Simulation summary

Crystal  Space group  Case  Method  Remark  Result  measured
O4PdW  Cmmm, no. 65  2D sheet, 2L  DFT-LDA  -  calculated E_gap 0.0 eV  -
GaAlN2  Pmn21  (100) surface, 7.9 Å film  HSE06@PBE  -  ionization potential (IP) 6.6 eV  -
S3Se3Te2W4  P3m1, no. 156  Sb-for-Te substitution (site 1 of 2), 1 out of 6  rev-vdW-DF2  -  calculated largest gap near EF 0.295 eV; calculated highest occupied to lowest unoccupied eigenvalue gap 0.000 eV  -
MgZnO2  R-3m  neutral Li interstitial, under +2.4% of biaxial strain in the (0001) plane ({111} on the underlying cubic axes), 28-atom cell  LAK  -  calculated largest gap near EF 3.320 eV; calculated highest occupied to lowest unoccupied eigenvalue gap 0.000 eV  Mg0.5Zn0.5O (alloy): band gap 4.5 eV (film)
C5GeSi4Sn2  Cm, no. 8  B-for-Si substitution (site 3 of 4), doped with 25% boron  SCAN  doubtful  electronic density of states near the Fermi level (within about 0.4 eV) 0.057 states/eV per atom  -
GeSi5  P3m1, no. 156  neutral Si vacancy (site 4 of 10), Si-rich limit, 48-atom supercell  revPBE  doubtful: it includes the strain energy of another functional's geometry  E_form 2.7 eV  -
VRuSi  F-43m  (110) surface, 8.0 Å film  GGA-PBE  -  electronic density of states near the Fermi level (within about 0.2 eV) 1.232 states/eV per atom  -
(001) germanium dioxide surface  I4_1/amd, no. 141  t_film = 11.4 Å  rigid-ion Morse (force field)  -  surface energy 1.6 J/m²  -
C2Hf3N2Zr  I4/mmm, no. 139  -  TPSS  -  electronic density of states near the Fermi level (within about 0.4 eV) 0.229 states/eV per atom  -
(110) rocksalt lanthanum monoselenide surface  Fm-3m, no. 225  t_film = 6.3 Å  DFT-LDA  -  surface energy 1.1 J/m²  -
PSbSnZn  Cc, no. 9  -  r2SCAN meta-GGA  -  ρ 5.242 g/cm^3; nearest-neighbor distance averaged over all atoms 2.486 Å; average distance between Sb and its 4 nearest neighbours 2.730 Å; average distance between P and its 4 nearest neighbours 2.466 Å  -
CGe7Si7Sn  R3m, no. 160  -  DFT-LDA  -  electronic density of states near the Fermi level (within about 0.4 eV) 0.098 states/eV per atom; modulus of rigidity (Hill average) 54.57 GPa; VRH Young's modulus 135.2 GPa; highest phonon frequency at q = 0 for the cell used in the calculation 538.0 cm⁻¹; enthalpy of mixing ΔH_mix from the I-4m2 end members SnSi7Ge8 and SnSi7C8 125.3 meV per atom; Poisson's ratio (Voigt–Reuss–Hill average) 0.239  -